Calculated properties

With DFT-r2SCAN, we obtain for the Mn_Cu-B_i pair in copper (space group Fm-3m, #225) (108-site supercell, 4.07 Å apart, sharing 1 host neighbour, B beside 6 Cu) an excess relaxation volume of the pair over the two separated defects combined of 0.0 Å3, a largest displacement among the host lattice atoms of 0.20 Å, a QTAIM atomic charge q(Mn) of 0.72 e, a minimum Mn-Cu distance of 2.51 Å, an offset Δr(Mn) from the lattice site of 0.03 Å and a QTAIM atomic charge q(B) of -0.25 e.

With DFT-r2SCAN, we obtain for the F-O pair (both atoms off-center substitutionals on Ni sites) in nickel monoaluminide (space group Pm-3m, #221) (CsCl type structure, 108-site supercell, 2.39 Å apart, on lattice sites 4.05 Å apart, sharing 2 host neighbours, F beside 2 Al, O beside 4 Al and 1 Ni) an excess relaxation volume of the pair over the two separated defects combined of 0.7 Å3, a largest displacement among the host lattice atoms of 0.39 Å, a QTAIM atomic charge q(F) of -0.99 e, a minimum F-Al distance of 1.89 Å, an offset Δr(F) from the lattice site of 0.86 Å and a QTAIM atomic charge q(O) of -1.69 e.

Calculations on the Pt-O pair (Pt on Ni's site and O off-centre on a vacant Ni site) in NiSi (space group Pnma) (MnP type structure, 96-site supercell, 2.98 Å apart, on lattice sites 3.85 Å apart, sharing 2 host neighbours, O beside 3 Si) with DFT-r2SCAN yield an excess relaxation volume of the pair over the two separated defects combined of -0.2 Å3, a largest displacement among the host lattice atoms of 0.27 Å, a QTAIM atomic charge q(Pt) of -1.60 e, a minimum Pt-Si distance of 2.36 Å, an offset Δr(Pt) from the lattice site of 0.05 Å and a QTAIM atomic charge q(O) of -1.73 e.